- Ta8Pt (I4/mmm): EAM (force field) lowest q = 0 optical phonon frequency ν_opt (minus sign if imaginary) 60.55 cm⁻¹
- Ca2Ru3O8 (C2/m): MACE-MPA-0 (machine-learned potential) lowest q = 0 optical phonon frequency ν_opt (minus sign if imaginary) 105.2 cm⁻¹
- CaAuCuGe2 (I-4m2): PET-OMAD-S (machine-learned potential) lowest q = 0 optical phonon frequency ν_opt (minus sign if imaginary) 21.23 cm⁻¹
- MgIr2Sn2 (P-3m1): GGA-PBEsol lowest q = 0 optical phonon frequency ν_opt (minus sign if imaginary) 75.90 cm⁻¹
- Mo5S6Se4 (Cm): PET-MAD-S 1.6+D3(BJ) (machine-learned potential) lowest q = 0 optical phonon frequency ν_opt (minus sign if imaginary) 58.98 cm⁻¹
- RhCo2Ni (P4mm): SevenNet-l3i5 (machine-learned potential) lowest q = 0 optical phonon frequency ν_opt (minus sign if imaginary) 106.7 cm⁻¹
- HgZnSeTe (Pmn2_1): LDA lowest q = 0 optical phonon frequency ν_opt (minus sign if imaginary) 19.80 cm⁻¹
- PbMn2I6 (C2/m): rVV10 lowest q = 0 optical phonon frequency ν_opt (minus sign if imaginary) 25.47 cm⁻¹
- SrMgGa4 (P-6m2): PET-OMat-S (machine-learned potential) lowest q = 0 optical phonon frequency ν_opt (minus sign if imaginary) 51.73 cm⁻¹
- Ni5Ga6 (Immm): SevenNet-0 (machine-learned potential) lowest q = 0 optical phonon frequency ν_opt (minus sign if imaginary) 60.43 cm⁻¹
- Zn3Se2Te (Cc): PET-OMAD-S (machine-learned potential) lowest q = 0 optical phonon frequency ν_opt (minus sign if imaginary) 45.90 cm⁻¹
- HfTiS4 (C2/m): PET-MAD-S 1.6+D3(BJ) (machine-learned potential) lowest q = 0 optical phonon frequency ν_opt (minus sign if imaginary) 75.16 cm⁻¹
- BaAu3Bi3 (P6_3/m): GGA-PBEsol lowest q = 0 optical phonon frequency ν_opt (minus sign if imaginary) 22.53 cm⁻¹
- Mg5Pt2 (C2/c): SevenNet-l3i5 (machine-learned potential) lowest q = 0 optical phonon frequency ν_opt (minus sign if imaginary) 43.19 cm⁻¹
- ScZr5Rh6 (Cmmm): MACE-MPA-0 (machine-learned potential) lowest q = 0 optical phonon frequency ν_opt (minus sign if imaginary) 61.70 cm⁻¹
- Pd3Au3Ga2 (P-62m): PET-MAD-S 1.6 (machine-learned potential) lowest q = 0 optical phonon frequency ν_opt (minus sign if imaginary) 51.49 cm⁻¹
- Sc3RuAg2 (P4/mmm): GGA-PBEsol lowest q = 0 optical phonon frequency ν_opt (minus sign if imaginary) 77.51 cm⁻¹
- IrPTe (P2_1/c): optPBE-vdW lowest q = 0 optical phonon frequency ν_opt (minus sign if imaginary) 96.49 cm⁻¹
- Co2Al (Cmmm): MEAM (force field) (remark: doubtful: it relaxed to a cell whose proportions differ from the given one's by over 8%) lowest q = 0 optical phonon frequency ν_opt (minus sign if imaginary) 20.11 cm⁻¹
- Y6C2N (C2/m): PET-MAD-S 1.6 (machine-learned potential) lowest q = 0 optical phonon frequency ν_opt (minus sign if imaginary) 98.96 cm⁻¹
- Mg2YGa4 (C2/c): PET-OMat-S (machine-learned potential) lowest q = 0 optical phonon frequency ν_opt (minus sign if imaginary) 53.22 cm⁻¹
- CsRbY2Se4 (P-6m2): SevenNet-0 (machine-learned potential) lowest q = 0 optical phonon frequency ν_opt (minus sign if imaginary) 30.45 cm⁻¹
- CaNbIr2Al (I-4m2): SevenNet-0 (machine-learned potential) lowest q = 0 optical phonon frequency ν_opt (minus sign if imaginary) 89.84 cm⁻¹
- TaS5 (P21/m): rVV10 lowest q = 0 optical phonon frequency ν_opt (minus sign if imaginary) 50.79 cm⁻¹
- Rh2CoAl3 (P4/mmm): r²SCAN lowest q = 0 optical phonon frequency ν_opt (minus sign if imaginary) 127.5 cm⁻¹
- Mg2Sc2Cu (I4/mmm): GGA-PBEsol lowest q = 0 optical phonon frequency ν_opt (minus sign if imaginary) 120.4 cm⁻¹
- Ta2AuAl (P4/mmm): MACE-MPA-0 (machine-learned potential) lowest q = 0 optical phonon frequency ν_opt (minus sign if imaginary) 75.93 cm⁻¹
- TaNb6Co6 (R-3m): r²SCAN lowest q = 0 optical phonon frequency ν_opt (minus sign if imaginary) 85.50 cm⁻¹
- WZnAl2 (I-4m2): PET-MAD-S 1.6 (machine-learned potential) lowest q = 0 optical phonon frequency ν_opt (minus sign if imaginary) 148.0 cm⁻¹
- KAlTi2O6 (C2/c): MACE-MPA-0 (machine-learned potential) lowest q = 0 optical phonon frequency ν_opt (minus sign if imaginary) 34.52 cm⁻¹
- Ti4CrAlC2 (P-6m2): MACE-MPA-0 (machine-learned potential) lowest q = 0 optical phonon frequency ν_opt (minus sign if imaginary) 73.70 cm⁻¹
- HfTa4C5 (I4/mmm): GGA-PBEsol lowest q = 0 optical phonon frequency ν_opt (minus sign if imaginary) 95.89 cm⁻¹